the reaction RhF* → Rh* + F* on Rh(111) precovered with 6.0 N per nm², 1.01 nm² cell
functional: RPBE//rev-vdW-DF2
remark: the layer has a lower arrangement that the search missed
forward activation barrier from the adsorbed reactant: 1.01 eV
activation barrier for the back reaction starting from separately adsorbed products: 0.44 eV
change in transition-state energy from the clean surface, with both energies relative to the gas: 0.22 eV